| formula | space group | case | theory | remark | result |
|---|---|---|---|---|---|
| intermetallic Zr3IrGa5 (10-10) | P-62m | 23.0 Å thin film | BEEF-vdW | - | density of states within about 0.2 eV of the Fermi level 0.390 states/eV per atom |
| intermetallic NbSn2 (100) | I4/mmm | 3.6 Å thin film | DFT (PBEsol) | - | surface energy 1.46 J/m2 |
| orthorhombic CuSrO2 | - | W_Cu, with 25% tungsten | r2SCAN meta-GGA | - | density of states within about 0.4 eV of the Fermi level 0.189 states/eV per atom |
| La5Zn2Te (lanthanum zinc telluride) | I4/mcm | V_Zn^×, supercell size: 32 atoms | r2SCAN meta-GGA | - | mean outward shift of the defect site's first shell of neighbours -0.043 Å; largest shift of a host atom 0.213 Å |
| TaMoN (tantalum molybdenum nitride) | Cm | (010) facet, 7.3 Å thin film | DFT (PBEsol) | - | computed band gap 0.00 eV |
| intermetallic La2Y3 (10-11) | R-3m | 9.3 Å thin film | BEEF-vdW | - | work function 3.16 eV |
| intermetallic HfAu2 | I4/mmm | V_Hf^×, supercell size: 27 atoms | DFT (PBEsol) | - | density of states within about 0.4 eV of the Fermi level 0.326 states/eV per atom |
| BiSb7S12 | Pm | - | r2SCAN+D3(BJ) | - | formation energy -0.39 eV/atom |
| intermetallic Ag5Cu (110) | P4/mmm | 6.0 Å thin film | HISS | doubtful | density of states within about 0.2 eV of the Fermi level 0.292 states/eV per atom |
| La2NiGa8 | Cmmm | Si substituting for Ga (site 2 of 3), 1 in 24 | HSE06 hybrid DFT | - | density of states within about 0.4 eV of the Fermi level 0.342 states/eV per atom |
| Ca2YAgSe4 (calcium yttrium silver selenide) | P2/m | Br_Se (next to 2 Ag, 3 Ca and 1 Y), substituted fraction x = 1/16 | optB86b-vdW | doubtful | net spin moment of the cell 0.298 μB; largest spin moment on one atom 0.039 μB |
| intermetallic MnFe3Co (010) | Imm2 | 3.5 Å thin film | DFT (PBEsol) | - | net magnetic moment 2.62 μB/atom |
| Zr3VN4 (zirconium vanadium nitride) | R-3m | Ti_V, substituted fraction x = 1/4 | PET-OMat-S (machine-learned potential) | - | substitution energy -1.54 eV |
| Ag2SiTe3 | P21/c | (010) surface, 7.3 Å film | HSE06 hybrid DFT | - | electron affinity 4.52 eV |
| GaAl3N4 | P-1 | neutral Al vacancy (site 2 of 3), 32-atom cell, from the pure elements | MS0 | doubtful: it includes the strain energy of another functional's geometry | formation energy 7.36 eV |
| L10 IrNb | - | Pd_Nb, substituted fraction x = 1/16 | optB88-vdW | doubtful: it includes the strain energy of another functional's geometry | substitution energy 0.55 eV |